[r2SCAN] CuGaAl₂O₅ in Pnma: theoretical minimum direct energy gap = 2.03 eV
[r²SCAN+U] CdMn₃O₄ in P4̄3m: magnetisation with non-collinear order allowed = 0.00 T, resultant moment per magnetic site with spin orientations relaxed = 0.00 μ_B
[r2SCAN] MgAl2(CN2)4 in R-3m: electronic part of the relative permittivity at the r²SCAN level = 3.20
[r2SCAN] MgNiAl₅ in Cmc2₁: crystal density = 3.33 g/cm^3, E_compound − E_competing phases = 117 meV per atom, cohesion energy = 3.60 eV/atom, DOS(EF) = 0.36 per eV per atom